Simulation summary

rev-vdW-DF2 run on bare tetragonal SrTiO3(001), TiO2-ended, ordered monolayer of the carboxylic acid C19H38O2 (R-COOH → RCOO* + H*, R = octadecyl, H* on a surface anion), 1-molecule cell, 3.3 molecules/nm² finished: tail gauche bond count = 0 per cell, ⟨N_bonds⟩ (molecule–surface) = 2 per molecule, mean bond length between adsorbate O and surface Ti = 2.05 Å